Formula  Symmetry  measured  Method  Remark  Formation enthalpy [eV per atom]
tetragonal AgScGeO4  I-4  -  DFT-r2SCAN  -  -2.1
orthorhombic Ti3S  Cmcm  -  DFT-PBEsol  -  -1.0
Al2SnTe  I-42d  -  PET-OMAD-S (machine-learned potential)  -  -0.1
trigonal WCrSi2C4  P3m1  -  DFT-PBEsol  -  0.2
tetragonal Ag2CuPSe4  I-4  -  PET-MAD-S 1.6 (machine-learned potential)  -  -0.2
monoclinic K3Br2ClF6  C2/m  -  DFT-HSE06  -  -1.8
HfHgCu4  F-43m  -  r2SCAN+SOC  -  -0.2
monoclinic CsVSe2  C2/c  -  PET-OMat-S (machine-learned potential)  -  -1.0
triclinic H2InI2Br3  P1  -  r2SCAN+D4  -  -0.6
monoclinic Hg3ZnSeTe3  Pm  -  MACE-MPA-0 (machine-learned potential)  -  -0.3
tetragonal ordered GaP0.8Sb0.2  I-4m2  -  TPSS  doubtful: it includes the strain energy of another functional's geometry  -0.3
monoclinic ScHOSe  P21/m  -  DFT (LDA)  doubtful: it includes the strain energy of another functional's geometry  -2.0
HfNbCAl  P63mc  -  DFT-PBEsol  -  -0.7
monoclinic Li2InBiTe4  P2/m  -  BEEF-vdW  -  -0.5
Sn7Sb  I-42m  -  PET-OMAD-S (machine-learned potential)  -  0.0
rhombohedral Pb3MoO6  R-3  -  DFT-r2SCAN  -  -1.6
orthorhombic Zr2AuGa  Pmm2  -  PET-OMat-S (machine-learned potential)  -  -0.5
tetragonal Sr3Cr2O6  I4/mmm  -  DFT-r2SCAN  -  -2.8
cubic Cu3AgBr4  P-43m  -  PET-OMat-S (machine-learned potential)  -  -0.4
L21 ScCu2Ga  -  -  PET-OMAD-S (machine-learned potential)  -  -0.4
rhombohedral YCuOS  R-3m  -  optB88-vdW  doubtful: it includes the strain energy of another functional's geometry  -2.3
A-type Y2O3  P-3m1  Y2O3 (Ia-3): formation enthalpy = -1905.3 kJ/mol, or -3.9494 eV/atom (298 K)  DFT-r2SCAN  -  -3.9
tetragonal RbLiCdTe2  I-4m2  -  PBEsol+D3(BJ)  doubtful: it includes the strain energy of another functional's geometry  -0.8
orthorhombic RuPd5GeSi2  Amm2  -  DFT-PBEsol  -  -0.6
orthorhombic Cu2PbTe3  Imm2  -  DFT-HSE06  -  -0.2
monoclinic ordered Sn0.1Ge0.1Si0.8  Cm  -  DFT-PBEsol  -  0.0
SnPt3S4Se2Te2  Cm  -  r2SCAN+D3(BJ)  -  -0.4
HfMoS3Te  P3m1  -  r2SCAN+D3(BJ)  -  -1.0
orthorhombic AlGa2B2P5  Imm2  -  SevenNet-0 (machine-learned potential)  -  -0.3
trigonal RuNi  P-3m1  -  DFT (LDA)  -  0.1
monoclinic Ca2BiNbO6  C2/m  -  DFT-PBEsol  -  -2.6
monoclinic ordered Bi2Se0.5Te2.5  C2/m  -  rVV10  -  -0.3